Calculated properties

Q: What does rev-vdW-DF2 give for Rh(C$_2$H$_4$)$_2$(acac) on Rh(111) with 15.9 Zn atoms nm⁻² preadsorbed (1.57 nm² cell, acac: acetylacetonate)?
A: The maximum Rh-C bond length within the adsorbate is 2.13 Å, the max. C-C bond length (adsorbate) is 1.51 Å, the Rh–O bond length in the adsorbate is 2.04 Å and the C–O bond length in the adsorbate is 1.28 Å.